First-principles data

When In$_4$GaAlNP$_5$ (Cm) is calculated with PET-MAD-S 1.6 (machine-learned potential), the formation energy is -0.30 eV/atom.